Calculated properties

freestanding (111)-oriented ZrO2 thin film 2 cation layers thick, cut from the ferroelectric orthorhombic Pca2_1 phase, polarization along c, H2O adsorbed on both sides, 4 per side per 46 Å² surface cell / one-shot HSE06 on r2SCAN+rVV10 orbitals and geometries (remark: not checked against measurements; some molecules are loosely bound and turn easily; sensitive to the arrangement of H) / change in ionisation energy from the bare film (from the bulk band edge, mean of both faces) -1.32 eV